Calculated properties

Crystal; Space group; System; observed; Functional; Result
HgAg₂GeSOTe₂; P1; (001) in-plane biaxial strain of +1%; -; DFT-PBEsol; "energy relative to the unstrained cell 0.534 meV/atom; mean in-plane stress, positive in tension 0.397 GPa"
NiAgCo3; Cm; -; -; MACE-MPA-0 (machine-learned potential); lowest optical phonon at the zone centre (negative if imaginary) 104.6 cm⁻¹
CsCl-type FeCo; -; (110) in-plane biaxial strain of +1.5%; unstrained FeCo (CsCl type (B2), Pm-3m): saturation moment per atom 2.35 μB (atomically ordered); DFT-HSE06; net moment 2.48 μB per atom
Ni₂CoV₂Si₄; P3m1; -; -; vdW-DF-cx; net moment 0.16 μB per atom
Ti3MoPb2; Cmmm; -; -; SevenNet-l3i5 (machine-learned potential); volume 18.8 Å³ per atom
CsUTiTe5; Pmma; +1.6% biaxial strain in the (001) plane; -; DFT-PBEsol; volume 32.7 Å³ per atom
Co₇Rh; P-6m2; -; -; r2SCAN+rVV10; net moment 1.68 μB per atom
H₄NI; P4/nmm; -; -; PET-OMAD-S+D3(BJ) (machine-learned potential); "elastic constant C44 11.56 GPa; Poisson's ratio (Hill average) 0.178"
C₁₀H₁₂N₂O₈Se₂; P-1; -; -; HSE06+D3; "density 1.968 g/cm³; mean distance to the nearest neighbour 1.222 Å; lattice constant a 6.894 Å; lattice constant b 7.203 Å; lattice constant c 8.166 Å; mean distance from the Se site to its 3 nearest neighbours 1.615 Å"
CdSr2O3; C2/c; -; -; MACE-MPA-0 (machine-learned potential); energy of formation -2.29 eV per atom
SrAg2SiTe4; I222; -; -; PET-MAD-S 1.6 (machine-learned potential); lowest optical phonon at the zone centre (negative if imaginary) 32.57 cm⁻¹
InSbSSe2; P3m1; +0.5% uniaxial strain along [11-20]; -; r2SCAN+D3(BJ); mean electron mass 0.18 electron masses